{"formula": "cluster of 5 Sb atoms on α-cristobalite SiO2(101) terminated by 2.4 OSi(CH3)3 and 2.4 OH groups per square nanometer", "case": "most stable configuration found, no reaction with the surface", "xc": "rev-vdW-DF2", "remark": "the same calculation in r2SCAN+rVV10 missed its lab check; an atom lies within the surface", "average binding energy per atom of the supported cluster, free-atom reference (positive = bound) [eV]": 2.38, "ΔE of fission into supported clusters of size 3 and 2 [eV]": 2.22}
{"formula": "Al_6 cluster supported on bare rutile TiO2(110)", "case": "most stable configuration found, no reaction with the surface", "xc": "HSE06+D3(BJ)//r2SCAN+rVV10", "remark": "the same calculation in r2SCAN+rVV10 missed its lab check; a much lower form counts as reacted only by a slightly stretched bond; rests on an intact structure that is metastable against reacting with the surface; the program warned about an electronic state; depends on the slab's thickness", "average binding energy per atom of the supported cluster, free-atom reference (positive = bound) [eV]": 3.77}
{"formula": "Nb_2 on clean Ge(100)-p(2×2) with buckled dimers", "case": "most stable configuration found, no reaction with the surface", "xc": "GGA-PBEsol", "remark": "the same calculation in r2SCAN+rVV10 missed its lab check; may include a change of the surface itself; rests on an intact structure that is metastable against reacting with the surface; the program warned about an electronic state", "average binding energy per atom of the supported cluster, free-atom reference (positive = bound) [eV]": 6.36}
{"formula": "a 2-atom Nb cluster on bare GaN(10-10)", "case": "lowest form found, unreacted with the surface", "xc": "HSE06+D3(BJ)//r2SCAN+rVV10", "remark": "the same calculation in r2SCAN+rVV10 missed its lab check; rests on an intact structure that is metastable against reacting with the surface", "average binding energy per atom of the supported cluster, free-atom reference (positive = bound) [eV]": 4.76}
{"formula": "Sn_5 cluster adsorbed on Rh(111)", "case": "most stable configuration found, no reaction with the surface", "xc": "GGA-PBEsol", "remark": "the same calculation in r2SCAN+rVV10 missed its lab check; the program warned about an electronic state", "average binding energy per atom of the supported cluster, free-atom reference (positive = bound) [eV]": 5.10}
{"formula": "5-atom Sb cluster on TiN(111) terminated by a complete NH layer at the positions of the next N layer", "case": "most stable configuration found, no reaction with the surface", "xc": "RPBE", "remark": "the same calculation in r2SCAN+rVV10 missed its lab check; another search's cluster is lower in this method; an idealized termination", "average binding energy per atom of the supported cluster, free-atom reference (positive = bound) [eV]": 2.00, "ΔE of fission into supported clusters of size 3 and 2 [eV]": 1.83}
{"formula": "a 6-atom Sn cluster on β-Si3N4(10-10) with 4.5 NH2 and 4.5 NH per nm²", "case": "lowest form found, unreacted with the surface", "xc": "GGA-PBEsol", "remark": "the same calculation in r2SCAN+rVV10 missed its lab check; the program warned about an electronic state", "average binding energy per atom of the supported cluster, free-atom reference (positive = bound) [eV]": 3.01}
{"formula": "Nb_5 cluster adsorbed on Ag(111)", "case": "most stable configuration found, no reaction with the surface", "xc": "GGA-PBEsol", "remark": "the same calculation in r2SCAN+rVV10 missed its lab check; the program warned about an electronic state", "average binding energy per atom of the supported cluster, free-atom reference (positive = bound) [eV]": 5.72}
{"formula": "supported Nb_2 cluster on a single layer of MoSe2", "case": "most stable configuration found, no reaction with the surface", "xc": "rev-vdW-DF2", "remark": "the same calculation in r2SCAN+rVV10 missed its lab check; rests on an intact structure that is metastable against reacting with the surface; the program warned about an electronic state", "average binding energy per atom of the supported cluster, free-atom reference (positive = bound) [eV]": 3.64}
{"formula": "2-atom Nb cluster supported on H-covered Ru(0001) (one full layer of H, all in fcc hollows)", "case": "most stable configuration found, no reaction with the surface", "xc": "GGA-PBEsol", "remark": "the same calculation in r2SCAN+rVV10 missed its lab check; rests on an intact structure that is metastable against reacting with the surface; the program warned about an electronic state", "average binding energy per atom of the supported cluster, free-atom reference (positive = bound) [eV]": 5.89}
{"formula": "4-atom antimony cluster adsorbed on the hydrogen-passivated 4H-SiC(0001) surface (one H per outermost Si)", "case": "most stable configuration found, no reaction with the surface", "xc": "rev-vdW-DF2", "remark": "the same calculation in r2SCAN+rVV10 missed its lab check", "average binding energy per atom of the supported cluster, free-atom reference (positive = bound) [eV]": 2.52, "ΔE of fission into supported clusters of size 2 and 2 [eV]": 2.98}
{"formula": "Pt_2 on clean Si(100)-p(2×2) with buckled dimers", "case": "putative global minimum, including any reaction with the surface", "xc": "rev-vdW-DF2", "remark": "the same calculation in r2SCAN+rVV10 missed its lab check; an atom lies within the surface; it reacts with the surface, and a lower structure may well be missing; the program warned about an electronic state", "average binding energy per atom of the supported cluster, free-atom reference (positive = bound) [eV]": 6.20}